Simulation summary

compound	symmetry	functional	volume [Å³/atom]
ordered Hf₁.₅Zr₀.₅N	Amm2, orthorhombic	PET-OMAD-S (machine-learned potential)	15